{"formula": "gaseous SnH2(py)", "case": "name: dihydrido(pyridine)tin", "xc": "G0W0@ωB97X-D3(BJ)//ωB97X-D3(BJ)", "remark": "not checked against measurements", "binding energy of occupied level 14 (counted from the highest, with levels of like energy grouped) [eV]": 21.5, "binding energy of occupied level 15 (counted from the highest, with levels of like energy grouped) [eV]": 25.1, "binding energy of occupied level 16 (counted from the highest, with levels of like energy grouped) [eV]": 26.1, "binding energy of occupied level 17 (counted from the highest, with levels of like energy grouped) [eV]": 30.1}
{"formula": "a-InGaZnO (In:Ga:Zn = 1:4:1)", "case": "Zn atom (bonded to 4 O; 2.63 Å from the defect) at interstitial H (charge +1; as a hydroxyl; nearest metals Zn at 2.5 Å, Ga at 2.5 Å, Ga at 2.6 Å, Zn at 2.6 Å and Ga at 2.7 Å)", "xc": "HSE06 on r2SCAN geometries", "remark": "such values missed their lab check; a learned potential made the glass", "quadrupole coupling C_Q of ⁶⁷Zn [MHz]": -24.0}
{"formula": "Sb atom inserted into amorphous Ru₅₀Zr₅₀", "case": "initially placed in the largest voids and relaxed, averaged over sites", "xc": "RPBE on r2SCAN geometries", "remark": "the same calculation in r2SCAN missed its lab check; a learned potential made the glass; single hops understate the barrier to diffusion", "barrier of the easiest single hop [eV]": 1.13}
{"formula": "wurtzite ZnO with Be on 8.33% of the cation sites", "case": "(0001) film at +2% biaxial strain, one quasi-random Zn44Be4O48 cell, lowest unconstrained path found for polarization reversal in 48 formula units", "xc": "HSE06 on r2SCAN+rVV10 geometries", "remark": "not checked against measurements", "switching barrier [meV per formula unit]": 48.8}
{"formula": "alpha-aluminium oxide", "sg": "R-3c", "case": "defect pair of a fluorine substitutional on oxygen and a nitrogen substitutional on oxygen, charge -1, spin 1/2, about C1 symmetry, nucleus: O with 4 Al at 1.82 to 2.01 Å, 3.46 Å from the atom with the most spin", "xc": "PBEsol on HSE06 geometries", "remark": "this charge is never the stable one", "isotropic ¹⁷O hyperfine coupling a [MHz]": -27.8, "axial ¹⁷O hyperfine coupling b (A∥ = a + 2b) [MHz]": -0.80, "quadrupole coupling eQVzz/h of ¹⁷O [MHz]": 1.77, "net spin on the atom (in its Voronoi cell) [electrons]": 0.019}
{"formula": "surface reaction Al(CH₃)₂(ads) + MoO₂I₂(ads) → Al(CH₃)₂I(ads) + MoO₂I(ads) on Mo(111)", "xc": "harmonic transition-state theory on RPBE//rev-vdW-DF2", "remark": "a bond is so stretched that an adsorbate may be little more than its pieces; the barrier may be far too high, as the path may not begin at the reactant's lowest pose; the path's real top is probably higher; only an estimate, as no saddle converged", "log10 of the forward rate constant in s⁻¹ (200 °C, per site at unit coverages)": -5.7, "log10 of the forward rate constant in s⁻¹ (300 °C, per site at unit coverages)": -2.6, "log10 of the forward rate constant in s⁻¹ (400 °C, per site at unit coverages)": -0.4}
{"formula": "the gas-phase protolysis Al(CH3CH(CH3)O)(CH3)(NH2) + NH3 → Al(CH3CH(CH3)O)(NH2)2 + CH4", "xc": "transition-state theory with Eckart tunneling on PW6B95-D3(BJ)//ωB97X-D3(BJ)", "remark": "the same calculation in ωB97M-V missed its lab check on rates", "log10 of the rate constant in cm³ molecule⁻¹ s⁻¹ (100 °C, high-pressure limit)": -18.8, "log10 of the rate constant in cm³ molecule⁻¹ s⁻¹ (200 °C, high-pressure limit)": -17.8, "log10 of the rate constant in cm³ molecule⁻¹ s⁻¹ (300 °C, high-pressure limit)": -17.0, "log10 of the rate constant in cm³ molecule⁻¹ s⁻¹ (400 °C, high-pressure limit)": -16.4}
{"formula": "Ru", "sg": "P63/mmc", "case": "randomly placed Mo atoms on Ru sites, 3.1 per 100 lattice sites, atoms at rest, averaged over directions", "xc": "r2SCAN + Kubo-Greenwood on PBEsol geometries", "residual resistivity [μΩ cm]": 3.6, "residual resistivity per defect concentration [μΩ cm per % of sites]": 1.2}